HSE run on BeGaN4PZn (Pc) finished: calculated least direct gap = 5.59 eV, calculated band gap with spin-orbit coupling = 5.19 eV, density = 5.03 g/cm³, energy above competing phases = 3 meV/atom
r²SCAN run on Al3CsIr4Pt4Sc7Te2 (Pmmm) finished: formation energy = -1.19 eV per atom
r2SCAN+rVV10 run on GaHg2Sn (I-42d) finished: formation energy = 0.11 eV per atom
r2SCAN+U run on Al2Cu2O5 (Pna21) finished: bulk modulus = 202 GPa
r²SCAN run on scheelite-type CaMoO4 (I41/a) finished: density = 4.27 g/cm³, energy above competing phases = -186 meV/atom, cohesive energy = 5.93 eV/atom [experimental value: density = 4.23 g/cm³ (powellite)]
r2SCAN+rVV10 run on S2SbTeTl3 (Cm) finished: net magnetic moment = 0.00 μB per atom
LDA run on RuZn (P4/nmm) finished: density = 10.65 g/cm³, energy above competing phases = 45 meV/atom, states at Fermi level = 0.38 per eV per atom
r²SCAN run on SnNb3O6 (P63/mcm), no spin finished: density = 5.85 g/cm³, cohesive energy = 6.28 eV/atom, states at Fermi level = 0.257 per eV per atom
r²SCAN run on BeMgN4SiSn (Pc) finished: calculated band gap = 3.07 eV
RPBE run on Ba12Bi5Ni2Te(10-1) (Pm) (remark: on the BaNi side of (10−1), next to Ba and Ni) finished: barrier to splitting gaseous N2 in RPBE = 0.36 eV, barrier to splitting adsorbed N2 in RPBE = 1.07 eV, transition-state energy for splitting N2 in RPBE = 0.36 eV, energy of N2's fragments side by side in RPBE = -1.36 eV
r²SCAN run on C5Ca2Ta3 (P2/m) finished: density = 8.75 g/cm³, energy above competing phases = 129 meV/atom, cohesive energy = 6.99 eV/atom, states at Fermi level = 0.26 per eV per atom
r²SCAN run on C2Cr2Fe (Cmcm) finished: volume = 9.0 Å³ per atom